Calculated properties

reaction Ti(NH2)Cp2* → TiCp2* + NH2* on N/Ti-terminated TiN(100) | optB88-vdW//rev-vdW-DF2 (remark: this method puts whole depositions too far uphill) | ΔE of reaction with adsorbates at infinite separation 1.35 eV
nitrogen-vacancy–hydrogen complex near the interface of Al2O3-capped GaN(0001), distance from interface 2 0.9 Å, within GaN, (000-1) N-face in contact with Al2O3 | r2SCAN meta-GGA (remark: one site in one model; includes a wider rearrangement of the stack; not checked against measurements) | energy gain on capture of a free H atom (positive if bound) without change of the charge state +1 1.12 eV | binding energy relative to an isolated H atom with the Fermi level at the conduction band minimum of GaN (positive = bound) 1.66 eV
cyclo[C(CHCH3)CHCHCHCH] coadsorbed with 3.9 preadsorbed N atoms per nm² on Ir(111), A = 1.03 nm² | RPBE//rev-vdW-DF2 (remark: the same calculation in rev-vdW-DF2 missed its lab check on clean surfaces) | binding energy to the surface (negative if bound) -1.02 eV | adsorption energy relative to that on the clean surface (positive = destabilized) 0.65 eV
sapphire (Al2O3), Si interstitial (Si_i), q = +2, defect density 1×10²⁰ cm⁻³, without phonon-carrier scattering, orientational average | r²SCAN + T-matrix and Boltzmann transport (remark: this method missed its lab check on dopants that give free carriers; the defect's scattering is probably a little low) | lattice thermal conductivity at 300 K with defect scattering from force-constant changes only (defect mass neglected) 25.9 W/mK
WSi2 in I4/mmm, No. 139, fluorine trapped by the silicon vacancy, fluorine with 1 W and 4 Si in its coordination shell | RPBE on rescaled r²SCAN geometries (remark: not checked against measurements) | interstitial F–vacancy binding energy without zero-point correction (positive = attractive) 4.13 eV | zero-point-corrected vacancy binding energy E_bind of interstitial F (ZPE from r2SCAN, positive when binding is favorable) 4.15 eV
one H atom captured in an O vacancy in a-InGaMgO_x (In:Ga:Mg = 1:1:1), two H–In bonds (1.86 Å, 2.04 Å), first O neighbour of H at 2.57 Å, defect in the 0 charge state | r2SCAN meta-GGA (remark: a learned potential made the glass) | net charge on H by Bader partitioning -0.44 e
first saddle point on the reaction path for Si–N bond rupture by H3PO4 in water-solvated SiF3-N(CH3)2 (cluster model for SiCN), 3 further explicit waters, etchant at 1 mol/L, associative path; at this point: Si-O forms and 4 H transfers | ωB97M-V/SMD//B3LYP-D4 | Si-N Wiberg bond order (bond to the leaving group) 0.68 | IAO charge on the central Si atom 2.09 e | IAO-derived partial atomic charge on the N being displaced -0.64 e | Wiberg bond index of the forming Si–O bond 0.07
ZrO2 + 12.5 at.% Sc (cation basis), orthorhombic Pbca, antipolar, with 3.12% of O sites empty to balance the dopant charge, Zr28Sc4O62 SQS supercell, one configuration, matched to the polar phase's (001) plane at +2% biaxial strain, own lowest-energy orientation | r²SCAN+rVV10 | mean net Bader charge of Sc 2.13 e | mean net Bader charge of Zr 2.68 e | mean net Bader charge of O -1.35 e
RuO* → Ru* + O* step on the mixed Al–Ru-terminated RuAl(110) slab | harmonic transition-state theory on rev-vdW-DF2 (remark: this method missed its lab check on barriers) | decadic logarithm of the forward rate coefficient in s⁻¹ at 200 °C 9.7 | decadic logarithm of the forward rate coefficient in s⁻¹ at 300 °C 10.1 | decadic logarithm of the forward rate coefficient in s⁻¹ at 400 °C 10.4 | log10 of the reverse rate constant in s⁻¹ at 300 °C, per site at unit coverages 6.2
alpha-cristobalite SiO2 (101) surface carrying 4.9 × 10¹⁴ single silanols/cm², loss peak (mostly the O-H stretch of weakly hydrogen-bonded OH bonded to Si; the higher in wavenumber of 2 such) in the infrared difference spectrum (after less before, reacting groups only, field normal to the surface, 20 cm-1 line width) of the step O-H* + MoCl5 → O-MoCl4* + HCl, simulation cell of 1.6 nm² | r²SCAN+rVV10 (remark: not checked against measurements; the product may have lower forms) | I_IR lost per cell (one line of equal height) 12 km/mol
amorphous HfO2 on amorphous In3GaZn2O8, Hf atom (bonded to 7 O at 2.05 to 2.63 Å; 3.5 Å from the defect's centre; 2.4 Å into the amorphous HfO2 from the interface) at an O vacancy (charge +2; 0.4 Å into the amorphous HfO2 from the interface) in a stack | HSE06 ΔSCF (remark: atoms' shifts narrowly missed their lab check; one small model of the interface; includes a wider rearrangement of the stack; atoms move off their sites; the frozen core made Hf's shifts 21% too large in test molecules) | Hf 4f CLS vs. the same atom with the defect absent 0.48 eV
gaseous LaF, name: lanthanum monofluoride | binary-encounter-Bethe (BEB) theory on G0W0 levels//ωB97X-D3(BJ) (remark: not checked against measurements; spin-contaminated) | electron-impact ionization rate constant (Maxwellian EEDF, T_e = 2 eV) 4.3e-15 m³/s | electron-impact ionization rate constant (Maxwellian EEDF, T_e = 3 eV) 1.5e-14 m³/s | electron-impact ionization rate constant (Maxwellian EEDF, T_e = 5 eV) 4.3e-14 m³/s | electron-impact ionization rate constant (Maxwellian EEDF, T_e = 10 eV) 1.2e-13 m³/s